First-principles data

Task: estimate the r2SCAN+D3(BJ) result for a Se substitutional on Si in K2NiF4-type Ca₂SiO₄ (site fraction 1/5) (remark: doubtful: it includes the strain energy of another functional's geometry).
Answer: substitutional energy 9.25 eV